DFT results

Al4SbPAs2 (space group Pm), (001) plane strained biaxially by -3% / GFN1-xTB (tight binding) / mean atomic volume 21.4 Å³ per atom
NiCu2AgF7 (space group P-1) / PBE+U / formation energy -1.86 eV per atom